Simulation summary

formula & space group & theory & remark & result & observed \\
\hline
LaZn$_{2}$Al$_{2}$ & P4/mmm & WC & - & elastic constant C33 155.9 GPa; elastic constant C44 85.19 GPa; Poisson's ratio (Hill average) 0.182; longitudinal speed of sound in a polycrystal 5.671 km/s; transverse speed of sound in a polycrystal 3.535 km/s; elastic Debye temperature 432.2 K & - \\
SrLaCo2N2 & P-4m2 & HSE06 & doubtful: a missing or small moment may come from starting with too little spin, or none & elastic constant C33 190.5 GPa; elastic constant C44 37.78 GPa & - \\
AgZr$_{6}$Al & P4/mmm & HSE06 & - & elastic constant C33 147.2 GPa; elastic constant C44 50.17 GPa; Poisson's ratio (Hill average) 0.312; longitudinal speed of sound in a polycrystal 4.868 km/s; transverse speed of sound in a polycrystal 2.542 km/s; elastic Debye temperature 306.4 K & - \\
Hf2Rh & P-3m1 & PBEsol & - & elastic constant C33 201.8 GPa; elastic constant C44 46.18 GPa; Poisson's ratio (Hill average) 0.396; longitudinal speed of sound in a polycrystal 3.754 km/s; transverse speed of sound in a polycrystal 1.559 km/s; elastic Debye temperature 200.8 K & Hf2Rh (Fd-3m): Debye temperature 178 K (calorimetric, annealed 2 h at 1300 C) \\